First-principles data

Formula  Space group  Functional  Mean atomic volume [Å3/atom]
VPrGe3  P6_3/mmc, hexagonal  r2SCAN  19.4
Ag3Ca3SbAs2  P-62m, hexagonal  r2SCAN  22.4